Formula  Case  Theory  Remark  DOS within ~0.2 eV of E_F [states/eV per atom]
Mg₃Sn  (0001) surface slab, thickness ~10 Å, Ag replacing the outermost Mg atoms  DFT (LDA)  doubtful  0.435